DFT results

compound & symmetry & case & method & remark & result \\
\hline
silicon & - & beryllium at an interstitial site (Be$_\text{i}$), charge +1, spin 1/2, about D3d symmetry, nucleus: Si with 4 Si at 2.35 to 2.37 Å, 4.47 Å from the atom with the most spin, mean of 6 alike & r2SCAN on HSE06 geometries & the isotropic part lacks core polarization & isotropic ²⁹Si hyperfine coupling a -20.3 MHz; axial ²⁹Si hyperfine coupling b (A∥ = a + 2b) 0.45 MHz \\
dissociation step *CH$_3$C(C)(O)O → *CH$_3$C(O)O + *C on the (100) facet of Ir & - & - & rev-vdW-DF2 & not checked against measurements & reaction energy (each species adsorbed separately) -1.44 eV \\
hexagonal hafnium & P6$_3$/mmc & cleavage along the (0001) plane, cut across the 2.52 Å interlayer gap & RPBE on rescaled r2SCAN geometries & not checked against measurements; may be of another magnetic state & relaxed work of separation (both faces together, in the 1×1 cell) 3.27 J/m²; rigid work of separation (both faces together, unrelaxed) 3.49 J/m²; peak traction (in rigid separation, estimated at r2SCAN's peak opening) 18.1 GPa \\
wurtzite GaN & P63mc & Fe on Ga's site next to Si on Ga's site, charge 0, C1 symmetry, atom: the defect's Si, with 4 N as neighbours & r2SCAN meta-GGA & - & single-atom (Einstein) wavenumber (stiffest axis, with all other atoms held) 572 cm-1; single-atom (Einstein) wavenumber (middle axis, with all other atoms held) 528 cm-1; single-atom (Einstein) wavenumber (softest axis, with all other atoms held) 520 cm-1 \\
amorphous In-Ga oxide (In:Ga = 1:2) & - & O atom (bonded to 1 In and 3 Ga at 1.86 to 2.23 Å), defect-free, quenched sample 8 & r2SCAN with semicore states & such values missed their lab check; a learned potential made the glass & quadrupole coupling C_Q of ¹⁷O 2.48 MHz \\
OH-terminated m-HfO$_2$($\bar{1}$11) (terminal OH: 2.3 nm⁻², bridging OH: 2.3 nm⁻²) & - & O atom (in C8H19HfO3; bonded to C and Hf) of the adsorbed product of the step O-Hf(OtBu)3* + H2O → O-Hf(OH)(OtBu)2* + tBuOH (earlier: Hf(OtBu)4 binds at O-H and loses OtBu as tBuOH), coverage 0.76 × 10¹⁴ cm⁻² & r2SCAN ΔSCF on r2SCAN+rVV10 geometries & not checked against measurements; the product may have lower forms & core-level O 1s binding-energy shift (relative to O bonded to C and Hf in gaseous Hf(OtBu)4) 0.06 eV; initial-state part of the O 1s shift (relative to O bonded to C and Hf in gaseous Hf(OtBu)4) 0.92 eV; final-state (screening) part of the O 1s shift (relative to O bonded to C and Hf in gaseous Hf(OtBu)4) -0.86 eV \\
monoclinic IGZO & P2/m & oxygen–aluminum defect pair (O$_\text{i}$–Al$_\text{Ga}$), Ga and Zn ordered in rows, charge -2, C1 symmetry, local vibrational mode: the highest of 3 found about its light atoms & r2SCAN meta-GGA & its lab check passed, but had no case like this; the structure may be metastable in r2SCAN & isotope shift of the harmonic wavenumber (¹⁸O in place of ¹⁶O at the defect's O) -2.1 cm-1; isotope shift of the harmonic wavenumber (¹⁸O in place of ¹⁶O at an O 1.75 Å from the defect's Al) -27.2 cm-1 \\
CF$_4$ on Pt(111) & - & - & detailed balance with unit sticking on r2SCAN+rVV10//rev-vdW-DF2 & the same calculation in rev-vdW-DF2 missed its lab check on binding energies & log10 of the desorption rate constant in s⁻¹ (200 °C) 12.3; log10 of the desorption rate constant in s⁻¹ (300 °C) 12.6; log10 of the desorption rate constant in s⁻¹ (400 °C) 12.8 \\
amorphous oxide of Ga and Zn in the atomic ratio 1:5 & - & Ga atom (bonded to 4 O at 1.81 to 1.87 Å) (the highest in coupling of 3 such), quenched structure 6, no defects & LAK on r2SCAN geometries & such values missed their lab check; a learned potential made the glass & quadrupole coupling C_Q of ⁷¹Ga 17.2 MHz \\
cubic MgZn$_3$Se$_4$ & P$\bar{4}$3m & arsenic-on-magnesium substitution (As$_\text{Mg}$), chemically ordered alloy & DD-RSH-CAM & - & distance from the As atom to its nearest neighbour, Zn (charge -1) 2.51 Å; displacement of the As atom from the lattice site (charge -1) 0.81 Å \\
MeOH adsorbed on AlN(0001), with OH on three in four of the top Al atoms and H2O on the rest & - & coverage 1.00 per nm², intact & ωB97M-V//r2SCAN+rVV10 & not checked against measurements; the slab has an unscreened polarization field; the surface is metastable, as it has a lower form & adsorption energy (negative if bound) -0.68 eV \\
HZO & Pc & strontium–nitrogen defect pair (Sr$_\text{Hf}$–N$_\text{O}$), polar orthorhombic phase, Hf and Zr in alternate (001) planes, charge 0, spin 1/2, on the O site with 2 Hf and 1 Zr at a mean 2.11 Å, about C1 symmetry, nucleus: O with 2 Zr at 2.06 to 2.18 Å and 1 Hf at 2.13 Å, 2.68 Å from the atom with the most spin & r2SCAN on HSE06 geometries & - & quadrupole coupling eQVzz/h of ¹⁷O 2.15 MHz; net spin on the atom (in its Voronoi cell) 0.031 electrons \\
PtSSe on SnS$_2$ with the Se plane at the interface (Se-Pt-S upward), AbC BcA stacking & - & site order bottom to top, uppercase = anion, coherently strained layers & HSE06 on r2SCAN+rVV10 geometries & not checked against measurements & computed band gap 1.26 eV \\
bare (0001)-oriented Ru & - & band of the C-C stretch of CH bonded to two C and two Ru (mixed with the bend of CH bonded to two C and Ru; the higher in wavenumber of 2 such; one mode per cell) at the reacting site after the step RuCp2 → C10H9Ru* + H* (RuCp2 dissociates at a C-H bond of a ring), lateral cell size 1.0 nm² & DFT (PBEsol) & such values missed their lab check in r2SCAN+rVV10; the product may have lower forms & harmonic wavenumber 972 cm-1 \\
amorphous In-Ga-Zn-O (In:Ga:Zn = 3:2:1) & - & In atom (bonded to 6 O; 2.56 Å from the defect) at interstitial H (charge -1; as a hydroxyl; nearest metals Ga at 2.5 Å, In at 2.6 Å, Zn at 2.6 Å, Zn at 3.0 Å and In at 3.1 Å) & LAK on r2SCAN geometries & such values missed their lab check, which had only other elements; a learned potential made the glass; it may ionize in a larger cell; metals trap two of the electrons, and in HSE06 such forms are almost never as stable as charge +1; includes a lasting rearrangement of the glass & quadrupole coupling C_Q of ¹¹⁵In 119 MHz \\
amorphous In-Ga-Zn-O (In:Ga:Zn = 1:1:4) & - & O atom (neighbours Zn at 1.94 Å (which has 4 O), Ga at 1.99 Å (4 O), Zn at 2.09 Å (4 O), In at 2.16 Å (5 O); 2.35 Å from the defect) at an O vacancy holding one H (charge +1; as H on metal; the missing O was bonded to 2 Ga and 2 Zn; nearest metals Ga at 1.8 Å, Ga at 1.9 Å, Zn at 2.5 Å, Zn at 2.7 Å and Zn at 3.3 Å) & HSE06 on r2SCAN geometries & such values missed their lab check; a learned potential made the glass; includes a lasting rearrangement of the glass & quadrupole coupling C_Q of ¹⁷O 2.42 MHz; field-gradient asymmetry η 0.69 \\